With HISS, we obtain for O-site vacancy in amorphous quaternary In–W–Zn–O, In:W:Zn = 3:1:2 (averaged across sites) (remark: a learned potential made the glass; not checked against measurements; in r2SCAN it would probably ionise first at most sites; a larger cell would probably lower r2SCAN's barrier at some sites) a lowest single-hop barrier (charge 0, the vacancy moves) of 1.44 eV.